{"formula": "rhombohedral La2PbSnO6", "sg": "R-3", "case": "neutral lanthanum vacancy, 30-site supercell", "xc": "PBE", "mean outward shift of the defect site's first shell of neighbours [Å]": 0.407, "largest shift of a host atom [Å]": 0.575}
{"formula": "trigonal ordered GaTe0.5Se0.5", "sg": "P3m1", "case": "neutral selenium-on-tellurium antisite defect (site 1 of 2), 32-site supercell", "xc": "PBE+D3(BJ)", "mean outward shift of the defect site's first shell of neighbours [Å]": -0.058, "largest shift of a host atom [Å]": 0.058}
{"formula": "trigonal WMo3Se2Te6", "sg": "P3m1", "case": "neutral molybdenum vacancy (site 1 of 3), 36-site supercell", "xc": "rev-vdW-DF2", "mean outward shift of the defect site's first shell of neighbours [Å]": -0.088, "largest shift of a host atom [Å]": 0.108}
{"formula": "SiGe", "sg": "P-6m2", "case": "neutral Si vacancy (next to 1 Ge and 3 Si), 32-atom cell", "xc": "PBE", "mean outward shift of the defect site's first shell of neighbours [Å]": 0.402, "largest shift of a host atom [Å]": 0.719}